Computed values

The initial uptake of TaCl5 after the inhibitor (dimethylamino)trimethylsilane (100 Pa; a full layer wherever it stays) on clean Cu(111) vs. amorphous SiO2 with 4.1 OH/nm² (at 10 Pa precursor) was studied in transition-state theory on r2SCAN+rVV10 (no better than guessing on published processes) (remark: this method missed its lab check on sticking probabilities; first steps on ideal surfaces, not a film's selectivity; one patch of a glass that a learned potential made; the slab has a lower form; this approach missed its lab check on selectivity), where its log10(R_Cu(111)/R_SiO2) for uptake at 250 °C equals 13.7.